Computed values

BaMgSn3 (space group I4mm) by DFT-r2SCAN → nearest-neighbour bond length d(Mg–Sn) 2.84 Å, nearest-neighbour bond length d(Ba–Sn) 3.82 Å
K2AlH4F (space group P4/mmm) by DFT-r2SCAN → nearest-neighbour bond length d(Al–H) 1.73 Å, nearest-neighbour bond length d(Al–F) 1.89 Å, nearest-neighbour bond length d(K–H) 2.81 Å
LaCu9Zn3 (space group C2/m) by DFT-r2SCAN → nearest-neighbour bond length d(Cu–Zn) 2.42 Å, smallest zinc–zinc separation d_min 2.42 Å, smallest copper–copper separation d_min 2.45 Å, nearest-neighbour bond length d(La–Cu) 3.10 Å
Sr3In2Ge2 (space group Immm) by DFT-r2SCAN → nearest-neighbour bond length d(In–Ge) 2.70 Å, nearest-neighbour bond length d(Sr–Ge) 3.31 Å, nearest-neighbour bond length d(Sr–In) 3.39 Å
ScAgAu2Zn2 (space group P-3m1) by DFT-r2SCAN → nearest-neighbour bond length d(Au–Zn) 2.59 Å, nearest-neighbour bond length d(Ag–Zn) 2.88 Å, nearest-neighbour bond length d(Sc–Au) 2.95 Å
V2NiPt5 (space group Pbam) by DFT-r2SCAN → nearest-neighbour bond length d(Ni–Pt) 2.64 Å, nearest-neighbour bond length d(V–Pt) 2.64 Å
Cs2RhBr5 (space group I4mm) by r2SCAN+rVV10 → nearest-neighbour bond length d(Rh–Br) 2.38 Å, nearest-neighbour bond length d(Cs–Br) 3.68 Å
Hf2BSe (space group R-3m) by DFT-r2SCAN → nearest-neighbour bond length d(Hf–B) 2.38 Å, nearest-neighbour bond length d(Hf–Se) 2.79 Å
BaAu2O2 (space group I4_1/amd) by DFT-r2SCAN → nearest-neighbour bond length d(Au–O) 2.03 Å, nearest-neighbour bond length d(Ba–O) 2.61 Å
ScMg2Hf (space group P4mm) by DFT-r2SCAN → nearest-neighbour bond length d(Sc–Hf) 3.09 Å, smallest magnesium–magnesium separation d_min 3.12 Å
LaPdAu4 (space group F-43m) by DFT-r2SCAN → smallest gold–gold separation d_min 2.75 Å, nearest-neighbour bond length d(Pd–Au) 3.24 Å, nearest-neighbour bond length d(La–Au) 3.25 Å
Ca2CoSn8 (space group P4/mmm) by DFT-r2SCAN → nearest-neighbour bond length d(Co–Sn) 2.74 Å, smallest tin–tin separation d_min 2.94 Å, nearest-neighbour bond length d(Ca–Sn) 3.27 Å
Mg3Sb (space group I4/mmm) by DFT-r2SCAN → smallest magnesium–magnesium separation d_min 3.04 Å, nearest-neighbour bond length d(Mg–Sb) 3.05 Å
Ag4ZnGa3 (space group Immm) by DFT-r2SCAN → nearest-neighbour bond length d(Ag–Zn) 2.67 Å, nearest-neighbour bond length d(Ag–Ga) 2.72 Å
La3SbS6 (space group Cmc2_1) by r2SCAN+rVV10 → nearest-neighbour bond length d(Sb–S) 2.48 Å, nearest-neighbour bond length d(La–S) 2.82 Å
Ba2AgN (space group Cmcm) by r2SCAN+rVV10 → nearest-neighbour bond length d(Ba–N) 2.68 Å, smallest silver–silver separation d_min 3.16 Å
Cm4Po3S4 (space group C2/m) by r2SCAN+rVV10 → nearest-neighbour distance d(Cm–S) 2.74 Å, smallest polonium–polonium separation d_min 3.01 Å, nearest-neighbour distance d(Cm–Po) 3.22 Å
CaNiAlSi2 (space group I-4m2) by DFT-r2SCAN → smallest silicon–silicon separation d_min 2.39 Å, nearest-neighbour bond length d(Al–Si) 2.43 Å, nearest-neighbour bond length d(Ni–Si) 2.43 Å, nearest-neighbour bond length d(Ca–Si) 3.06 Å
D03 TaW3 by DFT-r2SCAN → nearest-neighbour bond length d(Ta–W) 2.77 Å, smallest tungsten–tungsten separation d_min 2.77 Å
Na3OsO4 (space group P2/c) by DFT-r2SCAN → nearest-neighbour bond length d(Os–O) 1.91 Å, nearest-neighbour bond length d(Na–O) 2.26 Å
TlMgUBr6 (space group P-31c) by r2SCAN+U → nearest-neighbour bond length d(Mg–Br) 2.70 Å, nearest-neighbour bond length d(U–Br) 2.93 Å, nearest-neighbour bond length d(Tl–Br) 3.33 Å
Zr5Ge4 (space group P6_3/mcm) by DFT-r2SCAN → nearest-neighbour bond length d(Zr–Ge) 2.68 Å, smallest zirconium–zirconium separation d_min 2.86 Å
Sr(BF4)2 (space group P-3m1) by r2SCAN+rVV10 → nearest-neighbour bond length d(B–F) 1.37 Å, nearest-neighbour bond length d(Sr–F) 2.42 Å
Ba3OS2 (space group P-3m1) by r2SCAN+rVV10 → nearest-neighbour bond length d(Ba–O) 2.87 Å, nearest-neighbour bond length d(Ba–S) 3.14 Å